Simulation summary

Calculations on tetragonal KMgCl₃ (P4/mbm) with HSE06 hybrid DFT yield a computed largest gap near EF of 5.923 eV and a computed energy of the lowest unoccupied state relative to the highest occupied state of 5.923 eV.

Calculations on the (010) monoclinic ordered In₀.₂Ga₀.₄Al₀.₄Sb surface (Cm) (6.6 Å thick) with HISS yield an IP of 5.31 eV.

With r2SCAN meta-GGA, we obtain for a (110) film of Zr4NbPd3 (about 7 Å thick, with Ag for the outermost Pd) a DOS near EF (about ±0.2 eV) of 1.292 states/eV per atom.

With PET-OMAD-S (machine-learned potential), we obtain for hexagonal Sc₃PdPt₂Sn₃ (P-62m) an elastic constant C44 of 68.56 GPa, a highest phonon frequency at q = 0 for the cell used in the calculation of 223.2 1/cm, a Poisson's ratio from the Hill-averaged bulk and shear moduli of 0.309, a speed of sound (longitudinal, polycrystalline) of 4.451 km s⁻¹, a transverse sound velocity vt of the polycrystalline aggregate of 2.341 km s⁻¹ and a θD from the mean sound velocity of 292.5 K.

With DFT (PBEsol), we obtain for the (100) orthorhombic TaNiGe surface (Pnma) (12.4 Å thick) a DOS near EF (about ±0.2 eV) of 0.836 states/eV per atom.

Calculations on Na2LiRhH6 (Fm-3m) with r2SCAN meta-GGA yield a volume per atom of 9.3 Å³/atom.

With HSEsol, we obtain for the (100) tetragonal AuCu₂Zn surface (I-4m2) (5.6 Å thick) a computed Eg of 0.00 eV.

Calculations on a neutral Te monovacancy (site 2 of 3) in tetragonal Mg₂Cd₃HgTe₆ (P-4m2) (simulation box of 24 atoms) with M05-2X yield a computed largest gap near EF of 3.425 eV and a computed energy of the lowest unoccupied state relative to the highest occupied state of 3.425 eV.

With HSE06 hybrid DFT, we obtain for orthorhombic Cd₂GeAs₄ (Pnma) (remark: doubtful: it includes the strain energy of another functional's geometry) a formation energy per atom of -0.16 eV atom⁻¹.

Calculations on a neutral Zn monovacancy (site 3 of 3) in orthorhombic Sr₄AuZn₃ (Pmm2) (simulation box of 32 atoms) with HSE06 hybrid DFT yield a DOS near EF (about ±0.4 eV) of 0.667 states/eV per atom.

With r2SCAN meta-GGA, we obtain for Ti substituting for Nb (site 2 of 2) in TaNb2WP4 (Pmm2) (1 in 8) a lattice constant a of 3.295 angstrom, a lattice parameter b of 3.317 angstrom, a c lattice constant of 11.30 angstrom, a mean dopant–neighbour distance over the 6 closest atoms of 2.499 angstrom and a change in average atomic volume of -0.283 %.

With r²SCAN+rVV10, we obtain for the (100) orthorhombic Pb₃CdS₄ surface (Imm2) (6.1 Å thick) an electron affinity (EA) of 4.43 eV.

Calculations on monoclinic Li₃PTe₂Se₂ (Pc) with PET-OMat-S (machine-learned potential) yield an incompressibility of 22 GPa.

Calculations on Hf2Ta3Si4 (P21/c) with r²SCAN+rVV10 yield a DOS near EF (about ±0.4 eV) of 0.327 states/eV per atom.

Calculations on the (11-20) surface of Fe3Co5 (P3m1) (6.1 Å film) with r2SCAN meta-GGA (remark: doubtful: the cells may differ in a second way, such as a distortion that only some of them made, so their differences needn't come from the stated change) yield a magnetic moment per atom of 2.29 Bohr magnetons per atom.

Calculations on a neutral Pd vacancy (12-fold site) in Pd5SnSi (P4/mmm) (28-atom cell, from the pure elements) with DFT (PBEsol) yield a formation enthalpy of 1.29 eV.